First-principles data

According to r2SCAN on HSE06 geometries, a substitutional O atom adjacent to a substitutional Sn atom in cubic diamond (carbon) (charge -1, spin 1/2, about C1 symmetry, nucleus: C with 4 C at 1.48 to 1.56 Å, 1.48 Å from the atom with the most spin) (remark: in a test radical the isotropic part was over 25% off the all-electron value) has an isotropic ¹³C hyperfine coupling a of -23.9 MHz and an axial ¹³C hyperfine coupling b (A∥ = a + 2b) of 1.75 MHz. At the PBEsol on HSE06 geometries level, a Pt-on-Si substitution in 4H-silicon carbide (4H polytype, charge +1, spin 1/2, on the hexagonal site of Si, about Cs symmetry, nucleus: C with 3 Si at 1.88 to 1.91 Å and 1 Pt at 2.01 Å, 2.01 Å from the atom with the most spin, mean of 2 alike) shows an isotropic ¹³C hyperfine coupling a of 3.66 MHz, an axial ¹³C hyperfine coupling b (A∥ = a + 2b) of 7.55 MHz and a net spin on the atom (in its Voronoi cell) of 0.078 electrons.